- hexagonal-diamond Ge [P63/mmc], (11-20) surface, 12.0 Å film, hydrogen-capped: DFT (PBE) (remark: doubtful: it includes the strain energy of another functional's geometry) surface energy relative to the bulk and H2 molecules 0.334 J/m²
- Si(001) surface, H-terminated 15.0 Å slab: AM05 (remark: doubtful: it includes the strain energy of another functional's geometry) surface energy relative to the bulk and H2 molecules 0.493 J/m²
- wurtzite GeSi(11-20) surface [P6_3mc], H-terminated 5.9 Å slab: SevenNet-l3i5 (machine-learned potential) surface energy relative to the bulk and H2 molecules 0.261 J/m²
- 2H-CSi(10-10) surface [P6_3mc], H-terminated 8.0 Å slab: DFT (PBE) surface energy relative to the bulk and H2 molecules -0.047 J/m²